PBEsol gives the (100) surface of TiZr (Pmmn) (9.2 Å film) a mean distance to the nearest neighbour of 2.837 Å, a distance between the film's outermost nuclei of 7.744 Å and a shortest distance between two atoms of 2.794 Å.
PBEsol predicts that HfGe2Si3N8 (No. 8) (remark: doubtful) has a hole mass (harmonic mean over directions) of 0.671 m_e.